Computed values

r²SCAN+rVV10 run on 2H-WSe2 (P63/mmc), Na on W's site finished: r_min(Na–Se), charge state q = 0 = 2.65 Å, magnitude of the Na displacement from its lattice site for defect charge 0 = 0.05 Å